Simulation summary

Formula  Case  Functional  Remark  Result
K atom inserted into amorphous Ta75Si25  largest-void insertion with ionic relaxation, mean of the per-site values  PBEsol on r2SCAN geometries  the same calculation in r2SCAN missed its lab check; a learned potential made the glass; single hops understate the barrier to diffusion  single-hop diffusion barrier, easiest hop 1.57 eV; solution energy at the transition state of the lowest-barrier hop (bulk K reference) 7.67 eV
Bi atom inserted into amorphous W4N  largest-void insertion with ionic relaxation, mean of the per-site values  PBEsol on r2SCAN geometries  the same calculation in r2SCAN missed its lab check; a learned potential made the glass; the glass settled further at some sites; single hops understate the barrier to diffusion  single-hop diffusion barrier, easiest hop 1.94 eV; solution energy at the transition state of the lowest-barrier hop (bulk Bi reference) 4.96 eV
In atom inserted into amorphous Ta50N32O18  largest-void insertion with ionic relaxation, mean of the per-site values  PBEsol on r2SCAN geometries  the same calculation in r2SCAN missed its lab check; a learned potential made the glass; some hops don't start from their lowest state; single hops understate the barrier to diffusion  single-hop diffusion barrier, easiest hop 2.24 eV; solution energy at the transition state of the lowest-barrier hop (bulk In reference) 3.85 eV
La atom inserted into amorphous TaB2  largest-void insertion with ionic relaxation, mean of the per-site values  RPBE on r2SCAN geometries  the same calculation in r2SCAN missed its lab check; a learned potential made the glass; other atoms move most in some hops; single hops understate the barrier to diffusion  single-hop diffusion barrier, easiest hop 3.96 eV; solution energy at the transition state of the lowest-barrier hop (bulk La reference) 6.96 eV
an extra Ta atom in amorphous Mo2C  relaxed from the largest voids, mean over sites  r2SCAN  this method missed its lab check; a learned potential made the glass; other atoms move most in some hops; some hops don't start from their lowest state; single hops understate the barrier to diffusion  single-hop diffusion barrier, easiest hop 2.19 eV; solution energy at the transition state of the lowest-barrier hop (bulk Ta reference) 3.00 eV
Bi atom inserted into amorphous MoN  largest-void insertion with ionic relaxation, mean of the per-site values  RPBE on r2SCAN geometries  the same calculation in r2SCAN missed its lab check; a learned potential made the glass; the glass settled further at some sites; single hops understate the barrier to diffusion  single-hop diffusion barrier, easiest hop 1.86 eV; solution energy at the transition state of the lowest-barrier hop (bulk Bi reference) 4.31 eV